First-principles data

MgScZr6Si8 (space group C2) was studied in rVV10 (remark: doubtful: it includes the strain energy of another functional's geometry), where its ScZr$_{3}$Si$_{4}$–MgZr$_{3}$Si$_{4}$ mixing energy (Imm2 endmembers as reference) equals 7.873 meV/atom.